DFT results

r2SCAN+rVV10 run on amorphous SiO2 with 4.1×10¹⁴ OH/cm², tricarbonyl(trimethylenemethane)ruthenium adsorbed on a full inhibitor layer of (dimethylamino)dimethyl(3,3,3-trifluoropropyl)silane (bound by SiMe2(C2H4CF3)(NMe2) + H* → SiC5H10F3* + C2H7N; 2.1 per nm²), less one molecule per cell,, 1.45 nm² surface unit cell (remark: one patch of a glass that a learned potential made; the slab has a lower form) finished: nearest-neighbor distance from the molecule's O to surface Si = 3.20 Å, z(Ru, precursor) − z(top heavy atom, undisturbed layer) = -2.0 Å, net charge of the adsorbed molecule by Bader charge analysis = 0.00 e